Formula & Space group & System & Theory & Result \\
\hline
Ti2In & I4/mmm & on the lattice of Ti2Cd & PBEsol & mean nearest-neighbour distance 2.817 Å; average distance from the In site to its 12 nearest neighbors 2.974 Å \\
CuAu-ordered GaAlN$_2$ & - & +1% biaxial strain in the (001) plane, other dimensions held & PBEsol & mean nearest-neighbour distance 1.922 Å; shortest Ga nearest-neighbour distance 1.962 Å; d$_{max}$ from Ga to its first coordination shell 1.962 Å \\
rock-salt BaSe & Fm-3m & +1.5% biaxial strain in the (001) plane, other dimensions held & PBEsol & mean nearest-neighbour distance 3.279 Å; shortest Se nearest-neighbour distance 3.279 Å; d$_{max}$ from Se to its first coordination shell 3.328 Å \\
wurtzite MgO & - & on the lattice of ZnO & PBEsol & mean nearest-neighbour distance 1.970 Å; average distance from the Mg site to its 4 nearest neighbors 1.975 Å \\
Zr$_2$Mo$_2$CN & I$\bar{4}$m2 & on the lattice of Ti2Mo2CN & PBEsol & mean nearest-neighbour distance 2.064 Å; average distance from the Zr site to its 3 nearest neighbors 2.117 Å \\
NiI & Fm$\bar{3}$m & - & PBEsol & mean nearest-neighbour distance 2.669 Å; lattice constant a 5.338 Å; average distance from the I site to its 6 nearest neighbors 2.669 Å \\
HfN & P6$_3$/mmc & on the lattice of NbN & PBEsol & mean nearest-neighbour distance 2.194 Å; average distance from the Hf site to its 6 nearest neighbors 2.194 Å \\
antiperovskite MgCNi$_3$ & - & -3% biaxial strain in the (001) plane, other dimensions held & PBEsol & mean nearest-neighbour distance 1.992 Å; shortest C nearest-neighbour distance 1.829 Å; d$_{max}$ from C to its first coordination shell 1.886 Å \\